formula & space group & case & method & remark & result \\
\hline
CH$_3$ adsorbed on Ru(10$\bar{1}$5) in the presence of 1.8 preadsorbed ethylbenzene molecules per nm² & - & 1.69 nm² cell, PhEt: ethylbenzene & r²SCAN+rVV10//rev-vdW-DF2 & the same calculation in rev-vdW-DF2 missed its lab check on clean surfaces; the clean surface's cell may differ in width & change in adsorption energy from the clean surface (positive if weaker) 0.17 eV \\
Si–Si bond rupture in aqueous medium with OH⁻ as the etching species (silicon represented by the cluster Si(SiH$_3$)(OH)$_2$–SiH$_3$) & - & with 4 extra explicit water molecules and 1 M etchant, via an associative route & ωB97M-V/SMD//B3LYP-D4 & this method missed its lab check; the change with temperature is unreliable & Gibbs energy barrier at 80 °C (largest rise from the reactants or any minimum reached first) 54.7 kJ/mol; log10 of the Eyring rate per bond in s⁻¹ (80 °C, 1 mol/L of etchant) 4.8 \\
TiN & Fm-3m & ordered alloy with F on 1 of 8 N sites, neutral Ti8N7F cell of symmetry Fm-3m, in tension along [100], other stresses relaxed & DFT-PBEsol & not checked against measurements; earlier instabilities weren't tested; the pure host has one before its peak & ideal tensile strength (first peak of the true stress) 27.4 GPa; engineering tensile strain at the peak stress 12.5 %; change in the ideal tensile strength from the pure host's -17.5 % \\
Si(100)(2×1)-Br, one Br atop each dimer atom & - & etch step (*Si)2SiBr2 + Cl(g) → (*Si)SiBr2Cl + *Si• (Cl• breaking the Si-Si back bond; once the site has reacted with 1 Br2), lateral cell area of 1.18 nm² & HSE06-D3(BJ)//r²SCAN+rVV10 & this method missed its lab check on barriers; includes the strain of a crowded layer; its electronic state is in doubt; one ligand starts as a bridge to another atom; other bonds change too; semilocal DFT tends to lower or remove radicals' barriers; without the halogen atom's spin-orbit coupling & transition-state energy (relative to the separated reactants) -0.09 eV \\
Si-C bond breaking by the HF/H$_3$O⁺ pair in the water-solvated Si(OH)F$_2$-CH$_3$ cluster model of a low-dielectric-constant organosilicate & - & 3 additional explicit water molecules, 1 M preassociated etchant, associative pathway & ωB97M-V/SMD//B3LYP-D4 & this method missed its lab check; the change with temperature is unreliable & Gibbs energy barrier at 80 °C (largest rise from the reactants or any minimum reached first) 160.2 kJ/mol; log10 of the Eyring rate per bond in s⁻¹ (80 °C, 1 mol/L of preassociated etchant) -10.8 \\
α-cristobalite SiO$_2$(101) with a single-silanol density of 4.9 nm⁻² & - & band of the Si-O stretch of OH bonded to Si and Zr (one mode per cell) at the reacting site after the step Zr-O-H* + HfCl4 → Zr-O-HfCl3* + HCl (earlier: ZrCl4 binds at O-H and loses Cl as HCl, then H2O replaces the grafted group's Cl with OH, releasing HCl (three times)), lateral cell size 1.6 nm² & DFT-PBEsol & not checked against measurements; the product may have lower forms; less sure, as it couples to atoms that were held; rough, from few k-points & infrared intensity (per cell, summed over both in-plane directions) 260 km/mol \\
ZB indium phosphide & - & vacancy–P complex (V$_{\mathrm{In}}$–P$_{\mathrm{In}}$), q = -1, point group Cs & PBEsol at r²SCAN's lattice & further local modes may be missing & bond length P-P (the shortest at the defect, 64-site cell, one k-point) 2.202 Å \\
HfSiO4 & I41/amd & Si on Hf's site next to interstitial H, charge 0, spin 1/2, about C1 symmetry, nucleus: O with 2 Si at 1.66 to 1.70 Å and 1 Hf at 2.35 Å, 1.7 Å from the atom with the most spin & r²SCAN on HSE06 geometries & this charge is never the stable one & quadrupole coupling eQVzz/h of ¹⁷O -4.79 MHz; net spin on the atom (in its Voronoi cell) 0.047 electrons \\
TS of the protolysis GeCl(NH$_2$)$_3$(g) + NH$_3$(g) → Ge(NH$_2$)$_4$(g) + HCl(g) & - & singlet channel, step 1 out of 2 & ωB97X-D3(BJ) & - & H-Cl distance (bond that the reaction forms) 2.10 Å; H-Cl Mayer bond order (bond that the reaction forms) 0.18 \\
the reaction Ir(CH2CHCHCH2)Cp(g) → Ir(s) + 9/2 C2H2(g) + H2(g) & - & - & RPBE//rev-vdW-DF2 & this method missed its lab check, putting depositions too far uphill & electronic reaction energy 8.19 eV; reaction free energy with each gas at 1 bar (200 °C) 4.14 eV; reaction free energy with each gas at 1 bar (300 °C) 3.41 eV; reaction free energy with each gas at 1 bar (400 °C) 2.68 eV \\
amorphous InGaZnO4 with 6.9 OH per nm² & - & N atom (in C12H33HfN4; bonded to 2 C and Hf; one of 2 alike) of reacted Hf(NEtMe)4 (turned into C12H33HfN4 (with H from the slab, on Ga and O)), coverage 0.43 per nm² & r²SCAN+rVV10 & one small patch, and a learned potential made the glass; the surface is metastable, as it has a lower form; other products may be lower & bond length N-C 1.45 Å; bond length N-Hf 2.11 Å; height above the adsorbate-free surface's top heavy atom 2.6 Å \\
CoAl (cobalt aluminide) & Pm$\bar{3}$m & relaxed [111] tensile loading at a fixed hydrostatic pressure of 4 GPa, with the pressurized crystal as the stress and strain reference & DFT (r2SCAN) & run without spin, though a magnetic state lies lower at the highest stress & stiffness of the softest long-wavelength acoustic wave (at 20% tensile strain) 22.9 GPa \\
Mo(110)-(2×1) with 0.5 ML of O in threefold hollow sites & - & O atom (bonded to Mo, and to 3 Mo of the surface) of intact adsorbed MoOCl4, surface concentration Γ = 0.89 nm⁻² & r²SCAN ΔSCF on r²SCAN+rVV10 geometries & its lab check passed, but had no case like this; partly dissociated, with a bond stretched by over 18%; at best metastable, as a reacted form is lower & core-level O 1s binding energy (from the Fermi level, calibrated to one measured line) 530.66 eV \\
excess Ir atom in non-crystalline GeSe & - & charge state -1, E$_F$ at midgap, averaged over the lowest-energy site of each cell & DFT (r2SCAN) & not checked against measurements; a learned potential made the glass & solution energy (against bulk Ir) -0.61 eV; solution energy (against a free Ir atom) -7.71 eV \\
single Mn atom adsorbed on the Pt(111) surface at a biaxial tensile strain of 1.5% & - & - & transition-state theory on r²SCAN+rVV10 with PBEsol's prefactor & not checked against measurements; the slab's magnetism may be an artefact & rate per path of hopping in the easiest direction (25 °C) 8.1e+09 s⁻¹; rate per path of hopping in the easiest direction (100 °C) 2.6e+10 s⁻¹; rate per path of hopping in the easiest direction (250 °C) 9.8e+10 s⁻¹ \\
OH-terminated m-HfO$_2$(001) (7.6 bridging OH nm⁻²) & - & C atom (bonded to 2 O, and to O of the surface) of intact adsorbed CO2, surface concentration Γ = 0.95 nm⁻² & r²SCAN ΔSCF on r²SCAN+rVV10 geometries & not checked against measurements; a bond of the surface opens & core-level C 1s binding-energy shift (relative to C bonded to 2 O in gaseous CO2) -3.37 eV; initial-state part of the C 1s shift (relative to C bonded to 2 O in gaseous CO2) -0.71 eV; final-state (screening) part of the C 1s shift (relative to C bonded to 2 O in gaseous CO2) -2.66 eV \\